InGaZnO₄ in the amorphous phase, O atom (of a hydroxyl; neighbours In at 2.15 Å (which has 6 O), Zn at 2.25 Å (5 O), In at 2.31 Å (6 O); H at 0.975 Å; 0.97 Å from the defect) at interstitial H (charge -1; as a hydroxyl; nearest metals Ga at 2.7 Å, In at 2.8 Å, In at 2.8 Å, Zn at 2.9 Å and In at 2.9 Å) by r2SCAN (remark: not checked against measurements; a learned potential made the glass; it may ionize in a larger cell; metals trap two of the electrons, and in HSE06 such forms are almost never as stable as charge +1; without the cell's charged background, about 0.2 eV higher per unit of positive charge; with the core hole its sign may differ) -> initial-state O 1s core-level binding energy shift relative to the O average in the defect-free film 0.24 eV, initial-state chemical shift of the O 1s XPS binding energy from the same atom's defect-free value 0.74 eV
amorphous In-Ga-Zn oxide (In:Ga:Zn = 3:1:1), O atom (bonded to 3 In and 1 Ga; 3.80 Å from the defect) at interstitial H (charge +1; as a hydroxyl; nearest metals In at 2.6 Å, Zn at 2.7 Å, In at 2.7 Å, Ga at 2.7 Å and In at 2.8 Å) by r2SCAN (remark: not checked against measurements; a learned potential made the glass; without the cell's charged background, about 0.2 eV higher per unit of positive charge; with the core hole its sign may differ) -> initial-state O 1s core-level binding energy shift relative to the O average in the defect-free film 0.18 eV, initial-state chemical shift of the O 1s XPS binding energy from the same atom's defect-free value 0.30 eV
amorphous mixed oxide of indium, gallium and zinc in the atomic proportions 1:1:4, O atom (bonded to 1 In and 3 Zn; 3.36 Å from the defect) at an O vacancy (charge 0; the missing O was bonded to 1 In and 3 Zn; nearest metals Zn at 1.5 Å, Zn at 1.7 Å, Zn at 1.8 Å, In at 2.3 Å and Zn at 3.3 Å) by r2SCAN (remark: not checked against measurements; a learned potential made the glass; with the core hole its sign may differ) -> initial-state O 1s core-level binding energy shift relative to the O average in the defect-free film 0.25 eV, initial-state chemical shift of the O 1s XPS binding energy from the same atom's defect-free value 0.01 eV
amorphous mixed oxide of indium, gallium and zinc in the atomic proportions 10:1:1, O atom (bonded to 3 In and 1 Zn; 2.82 Å from the defect) at an O vacancy (charge 0; the missing O was bonded to 2 In and 1 Zn; nearest metals In at 1.7 Å, In at 1.9 Å, Zn at 2.1 Å, In at 3.4 Å and In at 3.5 Å) by r2SCAN (remark: not checked against measurements; a learned potential made the glass; it may ionize in a larger cell; with the core hole its sign may differ) -> initial-state O 1s core-level binding energy shift relative to the O average in the defect-free film -0.13 eV, initial-state chemical shift of the O 1s XPS binding energy from the same atom's defect-free value 0.30 eV
amorphous In-Ga-Zn oxide (In:Ga:Zn = 1:2:1), O atom (bonded to 3 Ga; 3.74 Å from the defect) at interstitial H (charge -1; as H on metal; nearest metals Ga at 1.6 Å, Zn at 2.1 Å, Ga at 2.7 Å, Ga at 3.1 Å and Ga at 3.2 Å) by r2SCAN (remark: not checked against measurements; a learned potential made the glass; usually not the lowest form at this charge; includes a lasting rearrangement of the glass; without the cell's charged background, about 0.2 eV higher per unit of positive charge; with the core hole its sign may differ) -> initial-state O 1s core-level binding energy shift relative to the O average in the defect-free film 0.75 eV, initial-state chemical shift of the O 1s XPS binding energy from the same atom's defect-free value 0.01 eV
amorphous gallium-zinc oxide (1:1 Ga:Zn), O atom (bonded to 2 Ga; to 2 Ga and 1 Zn without the defect; 2.91 Å from the defect) at an O vacancy (charge +2; the missing O was bonded to 2 Ga and 2 Zn; nearest metals Ga at 2.5 Å, Zn at 2.6 Å, Zn at 3.0 Å, Ga at 3.1 Å and Zn at 3.1 Å) by r2SCAN (remark: not checked against measurements; a learned potential made the glass; without the cell's charged background, about 0.2 eV higher per unit of positive charge; with the core hole its sign may differ) -> initial-state O 1s core-level binding energy shift relative to the O average in the defect-free film -0.25 eV, initial-state chemical shift of the O 1s XPS binding energy from the same atom's defect-free value -0.03 eV
amorphous mixed oxide of indium, gallium and zinc in the atomic proportions 4:1:1, O atom (bonded to 2 In and 1 Ga; 3.23 Å from the defect) at interstitial H (charge -1; as H on metal; nearest metals In at 1.9 Å, In at 2.2 Å, In at 2.5 Å, In at 2.6 Å and Zn at 3.2 Å) by r2SCAN (remark: not checked against measurements; a learned potential made the glass; usually not the lowest form at this charge; includes a lasting rearrangement of the glass; without the cell's charged background, about 0.2 eV higher per unit of positive charge; with the core hole its sign may differ) -> initial-state O 1s core-level binding energy shift relative to the O average in the defect-free film -0.04 eV, initial-state chemical shift of the O 1s XPS binding energy from the same atom's defect-free value 0.01 eV
amorphous indium-gallium oxide (3:1 In:Ga), O atom (neighbours Ga at 1.82 Å (which has 4 O), In at 2.10 Å (6 O), In at 2.21 Å (6 O); 2.4 Å from the defect) at interstitial H (charge -1; as H on metal; nearest metals In at 1.8 Å, In at 2.0 Å, Ga at 2.4 Å, In at 2.9 Å and In at 3.5 Å) by r2SCAN (remark: not checked against measurements; a learned potential made the glass; usually not the lowest form at this charge; includes a lasting rearrangement of the glass; without the cell's charged background, about 0.2 eV higher per unit of positive charge; with the core hole its sign may differ) -> initial-state O 1s core-level binding energy shift relative to the O average in the defect-free film -0.04 eV, initial-state chemical shift of the O 1s XPS binding energy from the same atom's defect-free value -0.56 eV